DFT results

We ran GGA-PBEsol on CoBiS₂ (C2/m, #12) and found that its density of states within about 0.4 eV of the Fermi level is 0.309 states/eV per atom, its shear modulus (Hill average) is 26.42 GPa, its Young's modulus (Hill average) is 72.67 GPa, its Poisson's ratio (Hill average) is 0.375, its longitudinal speed of sound in a polycrystal is 4.297 km/s and its transverse speed of sound in a polycrystal is 1.920 km/s.
We ran GGA-PBEsol on a neutral Pd-on-Pt antisite in PtPd3Ga4 (R3) (32-atom cell) and found that its density of states within about 0.4 eV of the Fermi level is 0.264 states/eV per atom.